Computed values

* 3C-SiC (F-43m), Ag on Si's site, 3C polytype, charge -1, spin 1, about C3v symmetry, nucleus: Si with 4 C at 1.81 to 1.90 Å, 3.8 Å from the atom with the most spin, mean of 3 alike: PBEsol on HSE06 geometries (remark: the isotropic part lacks core polarization) ²⁹Si a$_{iso}$ -3.02 MHz, ²⁹Si anisotropic hyperfine parameter b (with A∥ = a + 2b) -0.41 MHz
* diamond cubic Si (Fd$\bar{3}$m, no. 227), Au-Li pair (Au$_{\mathrm{Si}}$–Li$_{\mathrm{i}}$), charge 0, spin 1, about C3v symmetry, nucleus: Si with 4 Si at 2.33 to 2.35 Å, 6.11 Å from the atom with the most spin, mean of 3 alike: hybrid DFT (HSE06) (remark: the ground state is unsure; the isotropic part lacks core polarization) ²⁹Si a$_{iso}$ -6.23 MHz, ²⁹Si anisotropic hyperfine parameter b (with A∥ = a + 2b) -1.64 MHz